Sc2SiGeO7 (Imma, No. 74) by r²SCAN → mean interatomic distance between germanium and its 6 nearest neighbouring atoms 1.874 Å
Zr2Fe8SiGe3 (Amm2, No. 38) by PBEsol → mean interatomic distance between germanium and its 6 nearest neighbouring atoms 2.363 Å
Si2GeSb3Te9 (Cm, No. 8) by rev-vdW-DF2 → mean interatomic distance between germanium and its 6 nearest neighbouring atoms 2.972 Å, mean interatomic distance between silicon and its 6 nearest neighbouring atoms 2.856 Å
Ge5As (C2/m, No. 12) by PBEsol → mean interatomic distance between germanium and its 6 nearest neighbouring atoms 2.677 Å, mean interatomic distance between arsenic and its 6 nearest neighbouring atoms 2.663 Å
Ge2Sb3O10 (C2/m) by r²SCAN → mean interatomic distance between germanium and its 6 nearest neighbouring atoms 1.946 Å
monoclinic CoGe by r²SCAN → mean interatomic distance between germanium and its 6 nearest neighbouring atoms 2.405 Å
GeO2 (C2/m, No. 12) by r²SCAN → mean interatomic distance between germanium and its 6 nearest neighbouring atoms 1.898 Å
Rh5Si2Ge (Pbam, No. 55) by r²SCAN → mean interatomic distance between germanium and its 6 nearest neighbouring atoms 2.426 Å
CaCu3Si2Ge2O12 (C2/m, No. 12) by HSE06 → mean interatomic distance between germanium and its 6 nearest neighbouring atoms 1.888 Å, mean interatomic distance between silicon and its 6 nearest neighbouring atoms 1.811 Å